First-principles data

According to r2SCAN+rVV10, Fr2NaSbBr6 (Fm-3m) has a Br NQR frequency ν_NQR (highest line) of 89.1 MHz.
At the r2SCAN+rVV10 level, elpasolite Cs2KScCl6 (Fm-3m, no. 225) shows a Cl NQR frequency ν_NQR (highest line) of 4.17 MHz.